tetragonal Ag2 Sr1 Zn2 (space group P4/nmm, tetragonal), (100)-oriented surface, 6.7 Å film; optB88-vdW; theoretical bandgap energy: 0.00 eV